Simulation summary

Crystal & Symmetry & measured & Theory & Remark & Result \\
\hline
TiAlN2 & P4/mmm & Ti0.5Al0.5N (alloy): Young's modulus = 450 GPa (film, approximate, sputtered coating, residual stress -1.5 GPa) & MACE-MPA-0 (machine-learned potential) & - & Voigt–Reuss–Hill shear modulus 142.9 GPa; Young's modulus E in the Hill approximation 356.8 GPa; second-order elastic constant C11 458.4 GPa; second-order elastic constant C12 120.8 GPa; second-order elastic constant C13 155.2 GPa; second-order elastic constant C33 354.8 GPa \\
BiSbSTe2 & R3m & - & PET-MAD-S 1.6+D3(BJ) (machine-learned potential) & - & Voigt–Reuss–Hill shear modulus 19.56 GPa; Young's modulus E in the Hill approximation 49.46 GPa; second-order elastic constant C11 74.24 GPa; second-order elastic constant C12 24.10 GPa; second-order elastic constant C13 22.03 GPa; second-order elastic constant C33 42.03 GPa \\
CoPtSi2 & Pmn2_1, #31 & - & MACE-MPA-0 (machine-learned potential) & - & Voigt–Reuss–Hill shear modulus 85.91 GPa; Young's modulus E in the Hill approximation 224.2 GPa; νH 0.305; polycrystalline longitudinal elastic wave velocity vl 5.668 km/s; shear sound speed (polycrystalline) 3.002 km/s; Debye temperature ΘD from the average sound velocity 419.5 K \\
monoclinic indium monoselenide & - & - & PBE+D3(BJ) & - & Voigt–Reuss–Hill shear modulus 18.23 GPa; Young's modulus E in the Hill approximation 46.09 GPa; relative energy E_rel (reference: R3m structure) -1.51 meV per atom \\
MnCuSeTe & R3m, #160 & - & PET-OMat-S (machine-learned potential) & not the ground state & Voigt–Reuss–Hill shear modulus 24.93 GPa; Young's modulus E in the Hill approximation 66.25 GPa; second-order elastic constant C11 103.4 GPa; second-order elastic constant C12 46.88 GPa; second-order elastic constant C13 46.01 GPa; second-order elastic constant C33 96.48 GPa \\
Sn2PbBaO6 & P4/mmm, #123 & - & GGA-PBE & - & Voigt–Reuss–Hill shear modulus 82.67 GPa; Young's modulus E in the Hill approximation 207.0 GPa; second-order elastic constant C11 249.7 GPa; second-order elastic constant C12 85.36 GPa; second-order elastic constant C13 81.96 GPa \\
Ni2BaSb2O8 & R3, #146 & - & CHGNet 0.3.0 (machine-learned potential) & - & Voigt–Reuss–Hill shear modulus 15.24 GPa; Young's modulus E in the Hill approximation 38.59 GPa; νH 0.266; polycrystalline longitudinal elastic wave velocity vl 2.999 km/s; shear sound speed (polycrystalline) 1.694 km/s; Debye temperature ΘD from the average sound velocity 227.2 K \\
VRb4S4 & P-43m, #215 & - & MACE-MPA-0 (machine-learned potential) & - & Voigt–Reuss–Hill shear modulus 4.36 GPa; Young's modulus E in the Hill approximation 11.26 GPa; second-order elastic constant C11 22.22 GPa; second-order elastic constant C12 2.31 GPa; second-order elastic constant C44 2.32 GPa; νH 0.290 \\